Relaxed structures from a DFT study of interstitial Be at the As core of the 30° Shockley partial in BAs (F-43m)

They can include metastable forms and reference structures, such as a clean host or a free molecule. Learned potentials proposed many of the starting structures, and made any amorphous part.

The host after the guest has left (288 As and 288 B atoms), relaxed in r2SCAN:
576
Lattice="18.0959 -16.6167 0.8433 17.1672 16.6167 -0.6945 0 0 13.5337" pbc="T T T"
As 10.556 7.934 -0.266
As 22.327 7.954 -0.153
B 12.53 8.626 -0.169
B 24.268 8.662 -0.22
B 14.599 3.105 -0.065
B 20.457 3.114 -0.052
As 14.541 5.177 -0.119
As 20.409 5.185 -0.098
B 16.494 5.864 -0.096
B 22.347 5.888 -0.143
As 16.467 7.934 -0.107
B 18.419 8.621 -0.103
As 12.541 10.712 -0.147
As 18.413 10.686 -0.076
B 14.515 11.392 -0.084
B 20.358 11.37 -0.097
As 18.525 2.415 -0.027
As 20.361 13.427 -0.035
As 14.555 13.469 -0.012
B 16.522 14.162 0.016
As 10.934 -0.381 0.083
B 12.829 0.332 0.052
B 10.963 -2.451 0.221
B 22.664 -2.413 0.223
As 9.047 -3.168 0.342
As 24.715 -5.87 0.384
B 9.049 -5.23 0.38
As 26.687 -3.024 0.422
As 7.099 -5.902 0.485
B 26.683 -5.142 0.474
B 5.11 -2.495 0.59
B 28.701 -2.379 0.776
As 4.985 -0.479 0.93
B 3.176 0.326 0.928
As 34.729 -0.36 0.992
B 32.825 0.351 1.029
As 3.529 2.388 1.067
As 28.845 -0.296 1.16
B 5.567 3.01 1.195
As 5.61 5.13 1.218
B 29.113 3.188 1.299
As 29.142 5.239 1.323
B 7.595 5.815 1.335
B 25.258 5.926 1.439
As 25.245 7.98 1.442
B 9.569 8.645 1.393
As 9.675 2.359 1.502
As 27.182 2.527 1.485
As 11.578 5.168 1.494
As 23.329 5.204 1.535
As 13.521 7.941 1.539
As 21.445 2.424 1.64
B 11.627 3.091 1.555
B 23.368 3.134 1.578
As 17.481 5.176 1.605
B 13.54 5.864 1.554
B 19.427 5.869 1.595
As 19.402 7.937 1.584
B 15.483 8.626 1.581
B 21.348 8.631 1.553
As 15.486 10.701 1.61
As 21.342 10.695 1.572
B 17.444 11.387 1.627
As 7.985 -0.352 1.741
As 25.4 -0.295 1.75
B 9.894 0.291 1.727
B 21.545 0.349 1.723
As 15.592 2.412 1.652
B 17.535 3.105 1.653
As 17.468 13.459 1.698
B 19.41 14.158 1.691
As 13.77 -0.356 1.777
As 19.616 -0.351 1.753
B 15.699 0.34 1.756
As 15.782 -14.175 1.866
B 17.741 -13.479 1.864
As 17.799 -11.407 1.919
B 19.765 -10.724 1.944
B 15.874 -7.946 1.946
As 15.861 -5.877 1.926
B 17.808 -5.189 1.92
As 11.921 -3.131 1.919
As 17.766 -3.117 1.864
B 13.852 -2.429 1.865
B 19.71 -2.425 1.865
B 13.918 -10.697 1.961
As 13.926 -8.633 1.972
As 19.786 -8.648 1.959
B 21.753 -7.967 2.005
As 21.747 -5.885 1.978
B 11.954 -5.198 1.971
B 23.707 -5.185 2.039
As 23.674 -3.101 1.964
B 8.025 -2.447 2.03
B 25.622 -2.363 2.023
As 25.701 -8.688 2.145
B 10.026 -7.956 2.063
As 10.014 -5.895 2.056
As 27.677 -5.866 2.209
B 6.12 -5.229 2.201
As 6.115 -3.172 2.233
B 27.163 0.572 2.175
B 29.66 -5.201 2.377
As 29.697 -3.117 2.454
B 31.695 -2.444 2.532
As 2.249 -0.368 2.575
B 0.369 0.349 2.597
As 31.882 -0.357 2.708
B 30.011 0.348 2.784
As 6.624 2.32 2.913
As 30.076 2.453 2.933
B 28.172 5.932 3.031
B 8.603 3.034 3.118
B 26.211 3.292 3.137
As 8.601 5.136 3.068
As 26.212 5.3 3.127
As 10.562 7.949 3.12
B 10.57 5.854 3.153
B 22.352 5.882 3.24
As 22.327 7.948 3.23
B 12.532 8.635 3.217
B 24.27 8.646 3.163
As 12.54 10.72 3.241
As 12.633 2.401 3.294
As 24.332 2.462 3.274
B 14.586 3.1 3.32
B 20.463 3.11 3.33
As 14.535 5.175 3.266
As 20.413 5.182 3.285
B 16.49 5.865 3.288
As 16.469 7.938 3.276
B 18.423 8.628 3.28
As 18.425 10.701 3.305
B 14.512 11.396 3.305
B 20.377 11.396 3.281
As 20.402 13.474 3.34
B 12.746 0.331 3.448
B 18.631 0.341 3.437
B 24.366 0.368 3.388
As 18.529 2.414 3.355
As 14.547 13.472 3.382
B 16.512 14.165 3.41
B 16.777 -2.425 3.541
As 10.805 -0.384 3.489
As 16.698 -0.352 3.452
As 22.487 -0.34 3.453
As 18.678 -14.181 3.554
B 14.842 -13.465 3.584
B 20.662 -13.49 3.588
As 14.882 -11.396 3.633
As 20.732 -11.417 3.641
B 16.833 -10.71 3.619
As 16.85 -8.639 3.634
B 18.805 -7.954 3.644
As 18.795 -5.882 3.622
B 14.879 -5.189 3.614
B 20.749 -5.195 3.647
As 14.839 -3.12 3.56
As 20.707 -3.121 3.584
B 10.925 -2.445 3.606
B 22.651 -2.413 3.609
B 22.715 -10.746 3.712
As 22.74 -8.657 3.715
As 11.007 -8.635 3.731
B 12.952 -7.945 3.672
As 12.938 -5.883 3.652
As 8.99 -3.117 3.729
B 24.713 -7.972 3.804
As 24.718 -5.869 3.765
B 9.024 -5.199 3.758
As 26.701 -3.039 3.799
As 7.089 -5.908 3.868
B 26.689 -5.148 3.855
B 5.177 -2.423 3.962
As 5.233 -0.305 4.033
B 27.222 0.568 4
B 28.728 -2.395 4.138
B 3.33 0.341 4.237
As 34.688 -0.357 4.419
As 28.974 -0.319 4.424
As 3.55 2.43 4.423
B 32.783 0.352 4.457
B 5.57 3.11 4.506
B 29.132 3.195 4.647
As 5.606 5.185 4.571
As 27.212 2.519 4.718
As 29.149 5.241 4.692
B 7.594 5.842 4.714
B 25.256 5.926 4.85
As 25.243 7.977 4.843
B 9.571 8.654 4.779
As 9.641 2.359 4.887
B 11.612 3.08 4.946
As 11.571 5.163 4.88
As 23.327 5.203 4.928
B 13.537 5.86 4.939
As 13.521 7.94 4.922
B 21.346 8.631 4.934
As 25.526 -0.281 5.01
As 15.593 2.412 5.03
As 21.442 2.423 5.031
B 17.536 3.105 5.032
B 23.363 3.134 4.969
As 17.482 5.176 4.986
B 19.427 5.869 4.976
As 19.401 7.938 4.966
B 15.486 8.626 4.964
As 15.493 10.702 4.991
As 21.339 10.696 4.954
B 17.455 11.392 5.009
As 13.773 -0.359 5.135
B 15.703 0.339 5.12
B 21.529 0.347 5.13
As 17.49 13.465 5.074
B 19.444 14.167 5.066
As 17.767 -3.119 5.246
B 13.849 -2.432 5.239
As 19.611 -0.352 5.151
B 9.794 0.3 5.197
As 15.77 -14.173 5.262
B 17.731 -13.473 5.257
As 17.794 -11.403 5.307
B 13.922 -10.695 5.339
B 19.76 -10.717 5.329
As 19.785 -8.643 5.343
B 15.876 -7.947 5.328
As 15.863 -5.88 5.307
B 11.955 -5.205 5.347
B 17.809 -5.19 5.303
As 11.918 -3.138 5.29
As 23.687 -3.089 5.342
B 19.709 -2.427 5.25
As 13.929 -8.634 5.352
B 10.027 -7.965 5.435
B 21.753 -7.96 5.39
As 10.017 -5.911 5.419
As 21.75 -5.878 5.361
B 23.714 -5.178 5.42
B 25.647 -2.35 5.386
As 25.703 -8.672 5.531
B 8.038 -2.533 5.507
As 27.675 -5.86 5.597
B 6.109 -5.226 5.582
As 6.105 -3.163 5.624
B 29.654 -5.192 5.767
B 6.209 0.351 5.826
As 29.684 -3.105 5.851
B 31.675 -2.435 5.925
As 8.026 -0.533 5.896
As 2.36 -0.36 5.906
B 0.451 0.35 5.946
As 31.777 -0.342 6.129
B 29.834 0.384 6.211
As 6.533 2.394 6.209
As 30.024 2.469 6.325
B 28.18 5.911 6.409
B 8.583 3.024 6.49
B 26.271 3.122 6.509
As 8.585 5.13 6.454
As 26.246 5.208 6.503
B 10.562 5.847 6.537
As 10.559 7.944 6.503
B 24.261 8.656 6.543
As 24.354 2.443 6.65
As 14.54 5.177 6.648
B 22.345 5.884 6.623
As 22.324 7.948 6.613
B 12.532 8.632 6.598
As 12.544 10.716 6.621
B 24.517 0.38 6.737
As 12.648 2.401 6.672
As 18.527 2.414 6.736
B 14.596 3.104 6.7
B 20.458 3.113 6.713
As 20.409 5.183 6.668
B 16.494 5.866 6.671
As 16.471 7.939 6.66
B 18.424 8.628 6.664
As 18.425 10.7 6.69
B 14.518 11.396 6.683
B 20.377 11.391 6.668
As 20.398 13.461 6.728
As 16.7 -0.354 6.824
As 22.569 -0.341 6.814
B 12.815 0.33 6.814
B 18.62 0.34 6.815
As 14.561 13.472 6.756
B 16.533 14.167 6.783
As 18.7 -14.178 6.927
As 14.842 -3.125 6.935
B 16.777 -2.427 6.919
As 10.907 -0.385 6.868
B 14.817 -13.469 6.974
B 20.68 -13.479 6.96
As 14.872 -11.397 7.02
As 20.738 -11.409 7.021
B 16.828 -10.71 7.006
As 16.848 -8.639 7.02
B 18.805 -7.953 7.029
As 12.94 -5.893 7.03
As 18.796 -5.88 7.006
B 14.88 -5.194 6.994
B 20.753 -5.192 7.032
As 20.713 -3.116 6.966
B 10.947 -2.469 6.988
B 22.664 -2.414 6.989
B 22.718 -10.734 7.094
As 11.007 -8.65 7.108
As 22.741 -8.651 7.1
B 12.952 -7.955 7.052
B 9.056 -5.287 7.142
As 9.05 -3.262 7.122
B 24.713 -7.964 7.19
As 7.091 -5.911 7.248
As 24.715 -5.864 7.151
B 26.684 -5.138 7.242
As 26.686 -3.023 7.19
B 5.171 -2.457 7.368
B 28.7 -2.377 7.544
As 5.212 -0.363 7.511
B 3.323 0.349 7.617
As 34.745 -0.356 7.761
B 32.831 0.354 7.802
As 3.543 2.428 7.805
As 28.841 -0.295 7.931
B 5.557 3.097 7.899
As 5.602 5.175 7.956
B 29.112 3.19 8.067
As 29.141 5.242 8.089
B 7.591 5.84 8.102
B 25.256 5.921 8.204
As 25.245 7.972 8.205
B 9.571 8.652 8.161
As 9.668 2.357 8.261
As 27.18 2.527 8.253
B 11.63 3.087 8.323
B 23.367 3.132 8.345
As 11.577 5.165 8.26
As 23.328 5.201 8.302
B 13.541 5.864 8.321
As 13.522 7.943 8.305
B 15.486 8.629 8.348
B 21.349 8.63 8.319
As 21.345 10.693 8.339
As 15.603 2.413 8.412
As 21.445 2.422 8.406
B 17.541 3.107 8.416
As 17.485 5.178 8.37
B 19.429 5.87 8.36
As 19.403 7.938 8.35
As 15.493 10.705 8.375
B 17.455 11.393 8.393
As 13.827 -0.362 8.506
As 19.617 -0.352 8.516
As 25.399 -0.295 8.518
B 9.94 0.307 8.545
B 15.734 0.34 8.498
B 21.544 0.348 8.489
As 17.49 13.466 8.461
B 19.447 14.162 8.452
As 15.784 -14.173 8.635
B 17.744 -13.475 8.632
As 17.768 -3.118 8.628
B 13.87 -2.436 8.619
B 19.71 -2.426 8.631
As 8.102 -0.56 8.616
As 17.8 -11.404 8.688
B 13.918 -10.696 8.729
B 19.765 -10.719 8.714
As 13.927 -8.634 8.738
As 19.786 -8.645 8.729
B 15.874 -7.946 8.713
As 15.862 -5.879 8.691
As 21.747 -5.883 8.748
B 11.966 -5.219 8.727
B 17.809 -5.19 8.686
As 11.946 -3.153 8.668
As 23.673 -3.1 8.733
B 10.037 -7.989 8.821
B 21.752 -7.963 8.777
As 10.037 -5.949 8.808
B 23.707 -5.183 8.809
B 8.081 -2.584 8.822
B 25.621 -2.362 8.791
As 25.701 -8.675 8.916
B 27.162 0.573 8.944
As 27.678 -5.862 8.978
B 6.12 -5.237 8.972
As 6.128 -3.183 9.012
B 29.661 -5.197 9.144
As 29.699 -3.115 9.221
B 6.306 0.307 9.222
B 31.699 -2.442 9.298
As 2.365 -0.365 9.295
B 0.445 0.346 9.335
As 31.886 -0.356 9.474
B 30.012 0.351 9.553
As 6.568 2.36 9.583
As 30.077 2.456 9.701
As 8.592 5.117 9.835
B 28.172 5.93 9.803
B 8.606 3.004 9.873
B 26.21 3.292 9.905
As 26.211 5.3 9.895
B 10.566 5.843 9.92
As 10.559 7.942 9.886
B 24.272 8.638 9.93
As 24.33 2.462 10.041
As 14.543 5.179 10.031
B 22.352 5.882 10.006
As 16.472 7.94 10.043
As 22.329 7.945 9.997
B 12.531 8.632 9.983
B 18.425 8.629 10.047
As 12.541 10.719 10.007
As 12.662 2.402 10.052
As 18.532 2.415 10.12
B 14.604 3.108 10.082
B 20.464 3.111 10.096
As 20.414 5.181 10.051
B 16.496 5.869 10.053
As 18.427 10.699 10.073
B 14.515 11.396 10.07
B 20.38 11.39 10.052
As 14.553 13.473 10.145
As 20.408 13.459 10.113
As 11.007 -0.39 10.199
As 16.709 -0.352 10.214
As 22.484 -0.34 10.221
B 12.877 0.333 10.167
B 18.636 0.341 10.202
B 24.363 0.369 10.156
B 16.524 14.164 10.169
As 18.697 -14.182 10.313
As 14.847 -3.121 10.324
B 16.782 -2.425 10.306
B 14.844 -13.464 10.352
B 20.678 -13.49 10.351
As 14.883 -11.394 10.402
As 20.738 -11.418 10.408
B 16.835 -10.71 10.389
As 16.85 -8.639 10.404
B 18.805 -7.954 10.414
B 12.953 -7.948 10.441
As 12.943 -5.886 10.419
As 18.794 -5.882 10.392
B 14.883 -5.19 10.381
B 20.749 -5.196 10.418
As 20.705 -3.121 10.353
B 10.977 -2.471 10.353
B 22.649 -2.413 10.377
B 22.719 -10.749 10.482
As 22.742 -8.661 10.488
As 11.01 -8.638 10.504
As 24.718 -5.869 10.535
B 9.065 -5.288 10.509
As 9.071 -3.253 10.474
B 24.714 -7.969 10.576
As 7.102 -5.92 10.634
B 26.69 -5.146 10.623
As 26.701 -3.038 10.567
B 5.189 -2.463 10.754
B 27.221 0.569 10.769
B 28.729 -2.394 10.905
As 5.29 -0.39 10.949
B 3.369 0.326 10.996
As 34.728 -0.36 11.161
As 28.975 -0.318 11.19
B 32.806 0.351 11.21
As 3.553 2.404 11.189
B 5.567 3.05 11.278
As 5.612 5.144 11.344
B 29.132 3.197 11.416
As 27.212 2.521 11.486
As 29.148 5.245 11.464
B 7.595 5.822 11.485
B 9.568 8.648 11.546
As 9.688 2.322 11.639
As 11.58 5.161 11.642
B 25.256 5.926 11.618
As 25.246 7.978 11.613
As 8.312 -0.572 11.672
B 11.634 3.084 11.705
B 23.362 3.135 11.737
As 23.327 5.205 11.695
B 13.542 5.862 11.704
B 19.43 5.871 11.742
As 13.522 7.939 11.688
As 19.404 7.94 11.733
B 15.485 8.625 11.731
B 21.351 8.634 11.701
As 21.348 10.7 11.723
As 25.525 -0.28 11.777
As 15.602 2.414 11.798
As 21.441 2.424 11.799
B 17.541 3.108 11.8
As 17.485 5.179 11.753
As 15.491 10.699 11.757
B 17.451 11.387 11.775
As 17.483 13.459 11.841
B 19.435 14.152 11.829
As 13.81 -0.357 11.906
As 19.605 -0.351 11.923
B 10.092 0.269 11.853
B 15.724 0.341 11.892
B 21.525 0.349 11.9
As 15.779 -14.175 12.025
B 17.742 -13.48 12.021
As 17.765 -3.117 12.017
B 13.866 -2.431 12.008
B 19.707 -2.425 12.02
As 17.8 -11.408 12.074
B 13.921 -10.693 12.108
B 19.767 -10.725 12.1
As 13.928 -8.631 12.123
As 19.788 -8.649 12.113
B 15.875 -7.945 12.097
As 15.861 -5.877 12.078
As 21.751 -5.883 12.132
B 11.962 -5.206 12.117
B 17.808 -5.188 12.072
As 11.94 -3.138 12.059
As 23.686 -3.089 12.11
B 10.031 -7.969 12.217
B 21.756 -7.969 12.162
As 10.027 -5.914 12.204
B 23.713 -5.178 12.189
B 8.126 -2.558 12.171
B 25.647 -2.349 12.153
As 25.702 -8.686 12.299
As 27.674 -5.864 12.364
B 6.129 -5.221 12.357
As 6.15 -3.159 12.397
B 29.654 -5.194 12.533
As 29.685 -3.107 12.615
B 31.677 -2.436 12.689
As 2.36 -0.381 12.665
B 0.452 0.343 12.708
As 31.787 -0.343 12.885
B 5.949 0.276 12.888
B 29.841 0.383 12.971
As 6.511 2.333 13.032
As 30.027 2.468 13.09
As 8.586 5.092 13.214
B 28.179 5.916 13.184
B 7.428 -0.116 13.339
B 8.602 2.96 13.26
B 26.271 3.124 13.277
As 26.246 5.211 13.273
B 10.562 5.832 13.301
As 12.655 2.403 13.441
As 24.354 2.445 13.417
B 24.517 0.381 13.504
As 16.688 -0.351 13.61
As 22.568 -0.339 13.582
B 18.613 0.341 13.593
As 18.705 -14.187 13.696
B 14.82 -13.471 13.738
B 20.688 -13.504 13.738
As 14.838 -3.119 13.714
As 20.713 -3.115 13.733
B 16.774 -2.425 13.694
As 14.874 -11.398 13.785
As 20.744 -11.429 13.793
B 16.83 -10.713 13.771
As 16.848 -8.64 13.786
B 18.805 -7.954 13.796
B 12.95 -7.949 13.825
As 12.935 -5.883 13.807
As 18.796 -5.88 13.774
B 14.877 -5.189 13.767
B 20.752 -5.192 13.799
B 22.728 -10.773 13.87
As 22.746 -8.674 13.873
As 11.005 -8.641 13.889
B 24.714 -7.974 13.957
